{"formula": "Tl2Li3I5", "sg": "C2/m", "xc": "DFT-PBEsol", "mean electronic relative permittivity": 4.965, "long-wavelength refractive index (mean over directions)": 2.228}
{"formula": "SnMg3SeTe3", "sg": "Pmm2", "xc": "rMGGAC", "computed smallest direct gap [eV]": 1.633}
{"formula": "TiZrSnS6", "sg": "Cm", "case": "-1.6% biaxial strain in the (001) plane", "xc": "DD-RSH-CAM", "computed smallest direct gap [eV]": 1.653}
{"formula": "CsCu2BiCl6", "sg": "R-3", "case": "-1% uniaxial strain along [0001]", "xc": "DFT (LDA)", "volume [Å³/atom]": 30}
{"formula": "Y2In2Se5S", "sg": "Cm", "case": "-4.5% uniaxial strain along [001], other dimensions held", "xc": "PET-OMat-S+D3(BJ) (machine-learned potential)", "lowest optical phonon at the zone centre (negative if imaginary) [cm⁻¹]": 36.50}
{"formula": "Sn3C", "sg": "R-3m", "xc": "BEEF-vdW", "formation energy [eV/atom]": 0.6}
{"formula": "TaNiAl", "sg": "P-6m2", "xc": "DFT-r2SCAN", "volume [Å³/atom]": 14}
{"formula": "BaAg2GeSSe3", "sg": "P1", "case": "-2% uniaxial strain along [100]", "xc": "DFT-r2SCAN", "computed band gap [eV]": 0.7}